Formula	Symmetry	Theory	Bulk modulus [GPa]
Ir1 P4 Rh3 S4	R3, no. 146	GGA-PBEsol	192
C1 N1 Nb2 Ru2	Pm, no. 6	GGA-PBEsol	235